DFT results

## Br5 Ce1 Cs2 I1 (Cm, No. 8)
MS2 results
remark: doubtful: it includes the strain energy of another functional's geometry
formation energy: -1.85 eV/atom

## La1 S1 Se1 Tl1(11$\bar{2}$0) surface (R3m, No. 160), 8.6 Å film
hybrid DFT (HSE06) results
mean distance to the nearest neighbour: 2.852 Å
distance between the film's outermost nuclei: 6.443 Å
shortest distance between two atoms: 2.709 Å

## Ge2 Ni3 Sr1 (P6$_{3}$/mmc, No. 194)
SevenNet-0 (machine-learned potential) results
formation energy: -0.47 eV/atom

## Ca2 Mn1 O4, (010)-oriented film, about 14 Å thick (on the ordered crystal's own axes)
DFT (LDA) results
electron affinity: 3.45 eV

## Au9 Pd1 Pt2 (P4/mmm, No. 123), neutral Au vacancy defect (site 1 of 4), 24-atom cell, from the pure elements
hybrid DFT (HSE06) results
remark: doubtful: it includes the strain energy of another functional's geometry
formation energy: 0.97 eV

## SrTcO3 (Imma), neutral O vacancy (6-fold site), 30-atom cell, from the pure elements
hybrid DFT (HSE06) results
remark: doubtful: it includes the strain energy of another functional's geometry
formation energy: 3.99 eV

## Hg1 Mg1 Te4 Zn2 (R3m, No. 160)
DFT (r2SCAN) results
lattice constant a: 4.455 Å
lattice constant c: 44.00 Å

## La1 Sc1 Zn2 (P4/mmm, No. 123), Y at the La position, 1 in 8
DFT (r2SCAN) results
density of states within about 0.4 eV of the Fermi level: 0.846 states/eV per atom